Simulation summary

DFT-PBEsol run on Ag1 Li1 Mg1 Sn1 (F-43m) finished: total magnetic moment per atom = 0.0 Bohr magnetons per atom
r2SCAN+rVV10 run on KSr2SbTe4 (R-3m) finished: calculated density = 4.75 g/cm3, cohesion energy = 3.39 eV/atom, total DOS at the Fermi energy = 0.077 per eV per atom
DFT (r2SCAN) run on O8 S2 Th1 (P4/nnc) finished: ε_∞ = 2.78, min. optical phonon freq. (Γ point) = 81 cm^-1, frequency of the highest optical mode at the Γ point (LO–TO splitting included) = 1266 cm^-1
hybrid DFT (HSE06) run on Ac1 B1 O3 (R3m) finished: calculated minimum vertical gap between the valence and conduction bands = 6.16 eV
DFT (r2SCAN) run on Cu1 In1 Mo1 O5 (C2) finished: total magnetic moment per atom = 0.0 Bohr magnetons per atom
hybrid DFT (HSE06) run on H1 Li1 O1 (P4/nmm) finished: calculated band gap = 6.1 eV
DFT (r2SCAN) run on CuPt-type InGaP2 finished: calculated density = 4.45 g/cm3, decomposition energy (negative if stable) = 42 meV per atom, cohesion energy = 3.41 eV/atom
DFT (r2SCAN) run on P1 Pb1 Si1 (P-3m1) finished: rms electron velocity at the Fermi level = 8.54 10⁵ m/s, r2SCAN plasma frequency spread Δω_p (max − min) = 4.38 eV
HSE06+D3 run on Ge1 Pd1 S3 (Pmma) finished: calculated band gap = 1.8 eV
r2SCAN+D4 run on I2 Si1 (R-3m) finished: total magnetic moment per atom = 0.0 Bohr magnetons per atom
HSE06+D3 run on Be1 Te1 (P4/nmm) finished: calculated minimum vertical gap between the valence and conduction bands = 2.33 eV, calculated density = 5.23 g/cm3, decomposition energy (negative if stable) = 154 meV per atom; vs experiment: Be1 Te1 (zinc blende, F-43m): smallest direct gap 4.1 eV (300 K, optical reflection); Be1 Te1 (zincblende, F-43m): density 5.09 g/cm³ (calculated density)
DFT (r2SCAN) run on Cs1 F4 In1 (P4/mbm) finished: total magnetic moment per atom = 0.0 Bohr magnetons per atom
hybrid DFT (HSE06) run on Cl3 I1 (P-1) finished: calculated band gap = 2.7 eV
DFT (r2SCAN) run on O6 Sb1 Si1 Y1 (P312) finished: electron band mass = 0.52 m₀
DFT (r2SCAN) run on Ba1 H1 Sn1 (Cmcm) finished: room-temperature resistivity = 65 uOhm cm
r2SCAN, averaged at 300 K run on Cu2 Hg1 I4 (P-42m) finished: average hole effective mass = 1.20 m₀
DFT-PBE run on Ag1 Au1 Ge2 Sr2 (P-6m2) finished: E_f = -0.5 eV/atom
r2SCAN+rVV10 run on Na3SbTe4 (I-43m) finished: calculated density = 4.58 g/cm3, cohesion energy = 2.66 eV/atom, total DOS at the Fermi energy = 0.023 per eV per atom
r2SCAN, for the best-conducting or the mean polarisation run on Nb5 Sb4 (I4/m) finished: lowest plasmon excitation energy (polarization-averaged or polarized along the best-conducting direction) = 18.82 eV
DFT (r2SCAN) run on Ni2 Sb1 Te2 (P63/mmc) finished: E_f = -0.3 eV/atom
DFT (r2SCAN) run on C1 Fe3 (P6322) finished: E_f = 0.1 eV/atom; vs experiment: C1 Fe3 (Pnma): formation enthalpy 25.1 kJ/mol (298 K)
DFT (r2SCAN) run on Al1 O4 Sc1 Zn1 (R3m) finished: static dielectric constant κ = 13
DFT (r2SCAN) run on Hf4BSe3 (R3m) finished: average volume per atom = 18 Å³ per atom
DFT (r2SCAN) run on FeRuP4 (P21/c) finished: ε_∞ = 18.68, lowest optical phonon frequency = 131 cm^-1, frequency of the highest optical mode at the Γ point (LO–TO splitting included) = 502 cm^-1, average Born effective charge of Fe = -5.26 e, maximum refractive index n over all polarization directions = 4.49